Simulation summary

## trigonal Au3Ag2In4 (space group #156)
r²SCAN+D3(BJ) results
remark: doubtful
electronic density of states near the Fermi level (within about 0.2 eV): 0.333 states/eV per atom

## rhombohedral Mg2In3 (space group #166)
HSE results
electronic density of states near the Fermi level (within about 0.2 eV): 0.343 states/eV per atom

## IrRhZnSn (space group F-43m), (110) surface, 6.6 Å film
LDA results
electronic density of states near the Fermi level (within about 0.2 eV): 0.629 states/eV per atom

## RaCrS2, (001)-oriented film, with a thickness of about 9 Å, orientation given in the ordered crystal's own axes
LDA results
electronic density of states near the Fermi level (within about 0.2 eV): 0.225 states/eV per atom
near-EF spin polarization: 26.07 %
max. atomic spin moment ms: 3.256 μB

## SrAg2GeSi (space group I4mm), (100) surface, 8.7 Å film
GGA-PBEsol results
electronic density of states near the Fermi level (within about 0.2 eV): 0.379 states/eV per atom

## tetragonal Ni2AuIn(100) slab (space group #119), thickness t = 3.8 Å
HSE results
electronic density of states near the Fermi level (within about 0.2 eV): 0.269 states/eV per atom
near-EF spin polarization: 2.50 %
max. atomic spin moment ms: 0.952 μB

## Rh2Co3 (space group R-3m)
PBEsol+SOC results
electronic density of states near the Fermi level (within about 0.2 eV): 1.396 states/eV per atom
max. atomic spin moment ms: 1.839 μB
max. abs. orbital moment on a single atom: 0.098 μB

## MgAgSn (space group I4/mmm), (110) surface, 4.5 Å film
GGA-PBEsol results
electronic density of states near the Fermi level (within about 0.2 eV): 0.265 states/eV per atom

## Ta4IrCo (space group P4/mcc), (101) surface, 9.8 Å film
HSE results
electronic density of states near the Fermi level (within about 0.2 eV): 0.713 states/eV per atom

## cubic Ni3Sb(111) slab (space group #221), thickness t = 8.5 Å
r²SCAN results
electronic density of states near the Fermi level (within about 0.2 eV): 0.726 states/eV per atom

## FeCo4, (0001)-oriented film, ~8 Å thick ({111} of the parent cubic lattice), outermost Co replaced by Mn
GGA-PBEsol results
electronic density of states near the Fermi level (within about 0.2 eV): 0.882 states/eV per atom
near-EF spin polarization: -57.64 %
max. atomic spin moment ms: 3.784 μB

## hexagonal Zr3Pt2PdZn3(10-10) slab (space group #189), thickness t = 18.6 Å
r²SCAN+SOC results
electronic density of states near the Fermi level (within about 0.2 eV): 0.617 states/eV per atom